{"compound": "MoFe2Pt3", "space_group": "P4/mmm", "system": "(101) surface, 10.5 Å film", "method": "WC", "net spin moment [μB per atom]": 1.15}
{"compound": "Cs₂PdH₂", "space_group": "I4/mmm, #139", "system": "point defect V_{Cs}×, 25-atom supercell, elemental reference states", "method": "PBEsol", "formation enthalpy [eV]": 1.68}
{"compound": "MgCd₅S₂Te₄", "space_group": "P1, #1", "system": "point defect V_{Te}× (site 2 of 4), 24-atom supercell, elemental reference states", "method": "optB86b-vdW", "remark": "doubtful: it includes the strain energy of another functional's geometry", "formation enthalpy [eV]": 1.83}
{"compound": "InGa₅BAs₇", "space_group": "R3m, #160", "method": "HISS", "calculated HOMO-LUMO energy gap ΔE_HL [eV]": 0.099}
{"compound": "Sr₄PbS₅ (110)", "space_group": "I4/m, #87", "system": "slab thickness = 20.0 Å", "method": "BLYP", "remark": "doubtful: it includes the strain energy of another functional's geometry", "surface formation energy [J/m²]": 0.57}
{"compound": "Sr₂Pd₃ (110)", "space_group": "Cmce, #64", "system": "slab thickness = 9.7 Å", "method": "r²SCAN+D3(BJ)-ATM", "near-Fermi-level density of states (DOS, window half-width ≈ 0.2 eV) [states/eV per atom]": 0.362}
{"compound": "AcAt₃", "system": "(0001)-oriented film, ~12 Å thick", "method": "PBEsol", "ionisation energy [eV]": 5.48}
{"compound": "PdNi2Sn4", "space_group": "C2/m", "method": "PET-OMat-S (machine-learned potential)", "remark": "without LO-TO splitting", "highest Γ-point phonon frequency [cm⁻¹]": 209}
{"compound": "Sn₅Pb₃Se₈", "space_group": "Cm, #8", "method": "r²SCAN+rVV10", "remark": "doubtful: it includes the strain energy of another functional's geometry", "energy relative to the composition-weighted average of SnSe and PbSe in their Pnma forms [meV/atom]": 8.305}
{"compound": "potassium hexafluoroiridate(V) (KIrF₆)", "space_group": "R3̄m, #166", "method": "LDA", "largest atomic spin magnetic moment [μB]": 1.164}
{"compound": "NaCrSe₂", "space_group": "P3̄m1, #164", "system": "point defect Co_{Cr}, 1-in-9 replacement", "method": "r²SCAN", "lattice constant a [angstrom]": 3.735, "cell parameter along the c axis [angstrom]": 6.822, "average distance from the impurity site to the 6 nearest atoms [angstrom]": 2.466, "change in average atomic volume [%]": -0.996}
{"compound": "Zn₃S₂Se", "space_group": "P3m1, #156", "system": "point defect As_{Se}, 1-in-4 replacement", "method": "PBEsol+D3(BJ)+U", "remark": "doubtful: the moment doesn't fit the electron count, so bands are partly filled on this k-mesh", "net spin magnetisation per cell [μB]": 0.554, "largest atomic spin magnetic moment [μB]": 0.143}
{"compound": "Sr₂MgPd₄Sb₃", "space_group": "P4̄m2, #115", "method": "PET-MAD-S 1.6 (machine-learned potential)", "remark": "doubtful: the cell is unstable against strain in DFT", "bulk elastic modulus [GPa]": 77}
{"compound": "Y₂MnPt₃Al₄", "space_group": "C222, #21", "method": "PBEsol", "near-Fermi-level density of states (DOS, window half-width ≈ 0.4 eV) [states/eV per atom]": 0.634, "near-E_F spin polarization [%]": -10.44, "largest atomic spin magnetic moment [μB]": 2.713}
{"compound": "Ba₂VS₄", "space_group": "I4/mmm, #139", "system": "point defect In_{V}, 1-in-5 replacement", "method": "PBEsol", "near-Fermi-level density of states (DOS, window half-width ≈ 0.4 eV) [states/eV per atom]": 0.359, "near-E_F spin polarization [%]": 52.14, "net spin magnetisation per cell [μB]": 2.806, "largest atomic spin magnetic moment [μB]": 0.619}
{"compound": "Zr₂Ni₄GaSb", "space_group": "P3̄m1, #164", "system": "point defect V_{Ga}×, 32-atom supercell, elemental reference states", "method": "LDA", "remark": "doubtful: it includes the strain energy of another functional's geometry", "formation enthalpy [eV]": 3.72}
{"compound": "WIrRh3Ni3", "space_group": "P-4m2", "method": "r²SCAN", "cell parameter along the c axis [angstrom]": 7.526, "density [g/cm3]": 13.79, "avg. NN distance r_NN [angstrom]": 2.624, "average distance between W and its 12 nearest neighbours [angstrom]": 2.642}
{"compound": "NbWMo2Se8", "space_group": "Cm", "system": "neutral Se vacancy (site 4 of 8), 24-atom cell", "method": "HSE12s", "near-Fermi-level density of states (DOS, window half-width ≈ 0.4 eV) [states/eV per atom]": 0.275}
{"compound": "RbGaSbH (112̄0)", "space_group": "P3m1, #156", "system": "slab thickness = 6.5 Å", "method": "HSE06", "ionisation energy [eV]": 4.09}
{"compound": "Al₂S₂Se", "space_group": "C2/m, #12", "system": "2D slab, 2 monolayers", "method": "HSE06+D3", "ionisation energy [eV]": 6.46}
{"compound": "Mg₂BiN", "space_group": "R3̄m, #166", "method": "r²SCAN", "near-Fermi-level density of states (DOS, window half-width ≈ 0.2 eV) [states/eV per atom]": 0.104}
{"compound": "Ge₁₁Si", "space_group": "C2, #5", "system": "point defect Ga_{Ge} (site 1 of 6), 1-in-44 replacement", "method": "HSE06", "calculated largest spacing between adjacent energy levels near the Fermi level [eV]": 0.657, "calculated HOMO-LUMO energy gap ΔE_HL [eV]": 0.000}
{"compound": "BaLa₄ (101)", "space_group": "I4/mmm, #139", "system": "slab thickness = 7.3 Å", "method": "HSE06", "remark": "doubtful: it includes the strain energy of another functional's geometry", "surface formation energy [J/m²]": 0.66}
{"compound": "Fe₂CoPt₃", "system": "(010)-oriented film, ~11 Å slab cut parallel to {110} of the tetragonal parent structure, with Ru occupying the outermost Fe sites", "method": "mBEEF", "near-Fermi-level density of states (DOS, window half-width ≈ 0.2 eV) [states/eV per atom]": 0.676, "near-E_F spin polarization [%]": -29.65, "largest atomic spin magnetic moment [μB]": 3.300}